Simulation summary

Q: What does DFT-r2SCAN give for Sc4GaAlN2 [P-6m2, hexagonal]?
A: The computed band gap is 0.0 eV.

Q: What does r²SCAN+rVV10 shifted to the HSE06 gap give for K3Sr2US6 [C2/m]?
A: The onset of direct absorption at 1 per μm is 3.51 eV, the computed onset above band gap is 0.67 eV, the onset of direct absorption at 10 per μm is 3.86 eV, the direct absorption at 589 nm is 0.00 per μm and the efficiency of an ideal solar cell 0.5 μm thick by direct absorption is 1.7 %.